MgCdZn4O6 [P3, trigonal], +3% (0001) biaxial strain, out-of-plane dimension fixed by DFT (r2SCAN) (remark: doubtful: two programs disagree under PBEsol) → E_strain 20.56 meV/atom
InGaB2As4 [P1], +0.75% biaxial strain in the (001) plane by DFT (r2SCAN) → E_strain 1.089 meV/atom, mean biaxial stress (tension positive) 1.209 GPa
Sr2MnWO6 [P2_1/c, monoclinic], ε_biax = +2.4% in the (100) plane by CHGNet 0.3.0 (machine-learned potential) (remark: not the ground state) → E_strain 7.234 meV/atom, mean biaxial stress (tension positive) 3.572 GPa
RaAs2O6 [P-31m, trigonal], ε = +2.4% along [1-100], all other strain components zero by PET-MAD-S 1.6 (machine-learned potential) → E_strain 5.491 meV/atom, σ_uniaxial (tensile > 0) 5.154 GPa
AuAgPd2In2 [P3m1, trigonal], ε_biax = +2% in the (0001) plane by DFT (PBEsol) (remark: doubtful) → E_strain 11.03 meV/atom
Ga3AlAs3Sb [R3m, rhombohedral], ε_biax = -1.2% in the (0001) plane by GFN1-xTB (tight binding) → E_strain 2.687 meV/atom, mean biaxial stress (tension positive) -1.468 GPa
Ba2SnTiO6 [Fm-3m, cubic], -4.5% uniaxial deformation along [110] by rigid-ion Morse (force field) → E_strain 22.02 meV/atom, σ_uniaxial (tensile > 0) -12.06 GPa
hexagonal La2O3, -1% uniaxial deformation along [11-20] by PET-OMat-S (machine-learned potential) → E_strain 0.372 meV/atom, σ_uniaxial (tensile > 0) -0.728 GPa
fluorite-type NiSi2, ε_biax = -1.5% in the (001) plane by WC (remark: doubtful) → E_strain 2.439 meV/atom
RuAg2O2F4 [C2/m, monoclinic], -3% (010) biaxial strain, out-of-plane dimension fixed by DFT (PBEsol) → E_strain 3.330 meV/atom, mean biaxial stress (tension positive) -0.706 GPa
Ce2O2Cl5 [Cmmm, orthorhombic], ε_biax = -1.5% in the (010) plane by MS0 → E_strain 5.948 meV/atom, mean biaxial stress (tension positive) -2.320 GPa
Cs2NaZnF6 [Fm-3m, cubic], ε_biax = -0.5% in the (111) plane by DFT (r2SCAN) → E_strain 0.204 meV/atom, mean biaxial stress (tension positive) -0.416 GPa
Ni4Co2AuIn3 [Pm, monoclinic], ε_biax = +1.5% in the (001) plane by SevenNet-l3i5 (machine-learned potential) → E_strain 2.766 meV/atom, mean biaxial stress (tension positive) 1.827 GPa
Pd2As [Cmc21], -2.4% biaxial strain in the (001) plane by PET-MAD-S 1.6 (machine-learned potential) → E_strain 6.739 meV/atom, mean biaxial stress (tension positive) -2.972 GPa
Pt7Ni [Fm-3m, cubic], -1% uniaxial deformation along [111] by DFT (r2SCAN) (remark: doubtful) → E_strain 1.290 meV/atom, σ_uniaxial (tensile > 0) -2.658 GPa
Ga6N2P3As [P3m1, trigonal], [1-100]–[0001] shear strain: +1.5% by optPBE-vdW → E_strain 0.563 meV/atom, shear stress τ 0.652 GPa